| compound | space group | case | method | remark | result |
|---|---|---|---|---|---|
| GaN | - | Be-Fe pair (BeGa–FeGa), charge -1, spin 5/2, about C1 symmetry, nucleus: Fe with 4 N at 1.95 to 1.99 Å, part of the defect and with the most spin | DD-PBE0 on HSE06 geometries | - | integrated spin magnetization in the atom's Voronoi volume 4.066 electrons |
| H-saturated diamond(111) with a single H bonded to each surface C atom | - | ordered monolayer of the alkene C10H20 (C-H* + R-CH=CH2 → C-CH2CH2R*, R = octyl) | BEEF-vdW on rev-vdW-DF2 geometries | this kind of calculation missed its lab check | coverage Γ of lowest E per molecule (tested at 3.65, 4.56 and 5.21) 5.21 molecules/nm² |
| α-cristobalite SiO2(101) surface with 4.9 single silanol groups/nm² | - | reaction O-AlH2(NEtMe2)* + NH3 → O-AlH(NH2)(NEtMe2)* + H2 (co-reactant's ligand exchange; following O-H* + AlH3(NEtMe2) → O-AlH2(NEtMe2)* + H2; the grafted Al is bonded to one O of the surface), slab area 1.63 nm² per cell | transition-state theory on rev-vdW-DF2//r2SCAN+rVV10 | r2SCAN+rVV10 missed its lab check on barriers; a lower path may exist | log10 k for the surface reaction of the adsorbed reactant (k in s⁻¹, 300 °C) 7.2; log10 k for the surface reaction of the adsorbed reactant (k in s⁻¹, 400 °C) 7.9 |
| reaction Al(CH3)2Cl* → Al(CH3)2* + Cl* on Al-terminated Al3Ta(110) precovered with 8.6 CH3O per nm² | - | cell cross-section 1.4 nm^2 | rev-vdW-DF2 | the layer has a lower arrangement that the search missed; the saddle has no imaginary mode on a rigid slab; the surface itself rearranges; the layer rearranges into a higher form than its reference, and a lower one may exist | TS Al···Cl distance (bond cleavage) 3.25 Å; net charge on the adsorbate at the saddle point (Bader partitioning) -0.87 e; zero-point energy correction to the forward activation energy 0.06 eV |
| monolayer MoS2 decorated with F at 1.4 per nm² | - | recoil ejection of F from the surface, fluorine at the very top of the slab, attached through 1 F–S bond, recoiling perpendicularly outward, 0 K, 1.40 nm² cell | r2SCAN molecular dynamics | not checked against measurements | estimated residual outward kinetic energy of F after escape, for a recoil energy of 2.715 eV 0.14 eV; estimated residual outward kinetic energy of F after escape, for a recoil energy of 3.685 eV 1.14 eV |
| AlSb | F-43m | Sb on Al's site at the Al core of the 30° Shockley partial, Burgers vector 1/6⟨112⟩, line along ⟨110⟩, glide plane (111), core structure: glide set, with its core atoms paired along the line, one defect per 17.5 Å of line | r2SCAN | this method missed its lab check in Si; includes the potential of a charged line, which depends on the cell | binding energy to the dislocation in charge state +1 (positive = attractive) 1.10 eV; binding energy to the dislocation in charge state +2 (positive = attractive) 1.45 eV |
| zinc-blende ZnS | F-43m, #216 | W atom occupying a Zn lattice site (WZn), best-case growth conditions for incorporation, μ_W = 0 eV and μ_Zn = -0.61 eV with the elemental standard states as zero | r2SCAN with HSE06 band edges | not checked against measurements | energy of formation for net charge +2 with the electron chemical potential at the VBM 0.16 eV; energy of formation for net charge +1 with the electron chemical potential at the VBM 1.74 eV; energy of formation for net charge 0 with the electron chemical potential at the VBM 4.09 eV; energy of formation for net charge -1 with the electron chemical potential at the VBM 7.73 eV; energy of formation for net charge -2 with the electron chemical potential at the VBM 10.94 eV; energy of formation for net charge -3 with the electron chemical potential at the VBM 14.97 eV |
| a single Cu adatom on Al(111) with W in a quarter of its top layer | - | - | r2SCAN+rVV10 | the added element's arrangement is assumed | closest Al separation at the diffusion saddle point (lowest-barrier hop) 2.33 Å; elevation above the unadsorbed surface's outermost atom at the activated state of the easiest hop 1.64 Å; adatom spin moment magnitude (Hirshfeld) at the lowest-barrier hopping saddle point 0.00 μ_B |
| HfO2 | Pca21 | Mg on Hf's site, net spin 0 μB at charge 0 and 1 μB at charge -1 | DD-r2SCAN | one charge is never the lowest (negative U); one vibration describes it poorly; such values missed their lab check | effective phonon energy at charge 0, 0/-1 configuration coordinate 74 meV; Huang-Rhys parameter for charge state -1, from the relaxed geometry of charge state 0 130; effective phonon energy at charge -1, 0/-1 configuration coordinate 34 meV |
| the reaction SiI2OH* → SiI2* + OH* on Si-terminated hexagonal MoSi2(10-11) | - | - | r2SCAN+rVV10//rev-vdW-DF2 | the same calculation in rev-vdW-DF2 missed its lab check | activation energy (Ea) relative to the adsorbed reactant state 0.15 eV |
| surface reaction CH3C(C)C(C)CH3_ads → CH3C(C)C(C)CH2_ads + H_ads on RuAl(110), Al/Ru termination | - | - | harmonic transition-state theory on optB88-vdW//rev-vdW-DF2 | the same calculation in rev-vdW-DF2 missed its lab check on barriers | log10 of the rate constant of the forward reaction in s⁻¹ at 200 °C 1.5; log10 of the rate constant of the forward reaction in s⁻¹ at 300 °C 3.4; log10 of the rate constant of the forward reaction in s⁻¹ at 400 °C 4.7; log10 of the reverse rate constant in s⁻¹ at 300 °C, per site at unit coverages 6.0 |
| elementary step Mo(NH3)P(PF3)2* → Mo(NH3)(PF3)2* + P* on β-Mo2N(001) (Mo/N termination) | - | - | RPBE//rev-vdW-DF2 | this method puts whole depositions too far uphill | reaction energy with each species adsorbed separately 0.47 eV |